Computed values

r²SCAN+U+rVV10 predicts that a (023)-oriented surface of pseudobrookite-type cobalt dititanate has a VBM depth below vacuum of 6.25 eV.

r2SCAN gives orthorhombic copper germanium selenide (Imm2) a modulus of elasticity in shear of 29 GPa and an E-modulus of 76 GPa.

r²SCAN, harmonic predicts that A15 niobium-tin has a minimum optical phonon frequency at q = 0 (r2SCAN, imaginary given as negative) of 84 cm^-1, an ω_max(Γ) (r2SCAN, no LO-TO splitting) of 203 cm^-1, a lowest cell-doubling phonon frequency (r2SCAN, negative if imaginary) of 33 cm^-1, a wavenumber of the largest imaginary mode at the r²SCAN level (written as negative, 0 if absent) of 0 cm^-1, a highest phonon frequency calculated with r2SCAN of 205 cm^-1 and a mode-averaged phonon frequency ω_avg from the r2SCAN meta-GGA of 142 cm^-1.

r2SCAN predicts that a (001)-oriented surface of AgCa₃Cu (P2₁/m) has a specific surface energy of 0.63 J m-2.

HSE06 predicts that AlAs₃Sr₃ (Cmce) has a calculated min. direct gap of 1.60 eV and a bandgap calculated with spin–orbit coupling (SOC) of 1.53 eV.

r2SCAN gives a neutral S vacancy in Sr2SiS4 (P21/m) (S-rich) an energy of formation of 3.01 eV.

HSE06 predicts that CdGaSSb (R3m) has a calculated min. direct gap of 0.91 eV and a bandgap calculated with spin–orbit coupling (SOC) of 0.69 eV.

r²SCAN+rVV10 gives a neutral missing Ag atom (VAg) in Ag₂S₂SeSn (Cmc2₁) (Ag-rich conditions) an energy of formation of 0.80 eV.

r2SCAN predicts that Fe₄GaMn (P3m1) has a bulk modulus B0 of 141 GPa.

r2SCAN gives a (112̄)-oriented surface of Mo₁₃V₂ (P1̄) a specific surface energy of 3.06 J m-2.

r²SCAN, for its lowest face gives Mg₂O₃V (P3̄m1) a specific surface energy of 1.21 J m-2 and an ionization potential of the surface of 1.81 eV.

r2SCAN predicts that the (10-12) surface of Sc3Mg2Os (P-3m1) has a work function of 3.18 eV.

HSE06 predicts that CuLuO₃ (Pnma) has a magnetic moment of 0.00 μB per atom.

r2SCAN gives Ag₂₄O₃₂RuSb₇ (P1) a cell volume per atom of 13.9 Å3/atom.

r2SCAN predicts that DyGa₃ (Pm3̄m) has an E_form of -0.56 eV/atom.

r2SCAN predicts that a neutral O vacancy in pre-perovskite PbTiO3 (I4/m) (O-rich) has an energy of formation of 4.65 eV.